According to r2SCAN with HSE06 band edges, a missing strontium atom (V_{Sr}) in double perovskite Sr₂InTaO₆ has a ZPL of the conduction-band-to-defect transition (initial charge state -1) of 4.52 eV, a lattice relaxation energy for electron capture by the -1 charge state of 1.29 eV, a mean phonon energy E_ph for capture of an electron by the -1 charge state of 48 meV, a S (Huang–Rhys, lower bound) for e⁻ capture at q = -1 of 27.2, a classical energy barrier to non-radiative electron capture by the defect in charge state -1 of 2.01 eV and a peak photon energy emitted if electron capture by the -1 charge state is radiative of 3.23 eV. According to HSE06 hybrid DFT, RbY(SeO₃)Cl₂(010) surface (space group P1̄, #2) (outermost layer O, subsurface Cl, from the bulk band edges) has an ionization energy of 8.0 eV. According to HSE06 hybrid DFT, a hydrogen interstitial defect (Hᵢ) in CuAu-ordered Ga₂AsP (space group P4̄m2, #115) has a (+/-) CTL above the VBM of 1.13 eV and a (+/-) CTL below the CBM of 0.76 eV. At the r2SCAN meta-GGA level, a substitutionally disordered alloy of Ni₃Ge₀.₇₅Ga₀.₂₅ (space group Pm3̄m, #221) shows a heat of formation of -0.3 eV per atom. According to r2SCAN meta-GGA, the yttrium-hydrogen pair (Y_{Hf}–Hᵢ) in monoclinic hafnium(IV) oxide (space group P2₁/c, #14) has a metastable (0/-) CTL above the VBM of 4.73 eV and a metastable (-/2-) CTL above the VBM of 2.22 eV. At the r2SCAN with HSE06 band edges level, hafnium on the lanthanum site (Hf_{La}) in rhombohedral lanthanum oxide fluoride (space group R3̄m, #166) (growth conditions most conducive to defect formation) shows a ΔH_f (E_F = E_VBM + E_g/2) of -0.39 eV. At the r2SCAN meta-GGA level, the (101) face of silver chromium hafnium sulfide AgCrHfS₄ (space group Imma, #74) (outermost layer a half-occupied layer of Cr, subsurface Ag) shows an E_surf of 0.7 J/m². At the r2SCAN meta-GGA level, a neutral missing titanium atom (V_{Ti}) in Ti₂Rh intermetallic (space group I4/mmm, #139) (under titanium-rich conditions) (remark: ends as Rh on Ti's site beside a vacancy of Rh) shows an unrelaxed E_form of 3.67 eV and a net moment change of 0.0 μB. At the r2SCAN with HSE06 band edges level, Ho on Ba's site in Ba2GeO4 (space group P21/c) (site 4e at 0.04 -0.0 0.3, in the growth that favours it most) shows an E_f(q = +1, E_F = E_VBM) of -2.84 eV and an E_f(q = -1, E_F = E_VBM) of 5.49 eV. According to DD-RSH-CAM, a missing oxygen atom (V_{O}) in NaBS₂O₈ (space group P2/c, #13) (at (x, y, z) = (0.33, 0.34, 0.81), Wyckoff 4g) (remark: further charges may be stable) has a (2+/0) CTL above the VBM of 4.47 eV and a (2+/0) CTL below the CBM of 7.30 eV. According to r2SCAN with HSE06 band edges, lanthanum on the strontium site (La_{Sr}) in SrGeTeO₆ (space group P312, #149) (remark: further charges may be stable) has a number of unpaired spins in charge state +1 of 0.00 and a number of unpaired spins in charge state 0 of 1. At the r2SCAN meta-GGA level, a neutral missing nitrogen atom (V_{N}) in indium aluminum nitride In₃AlN₄ (space group Cm, #8) (2a site (0.43, 0, 0.1), N-rich conditions) shows an unrelaxed E_form of 0.80 eV.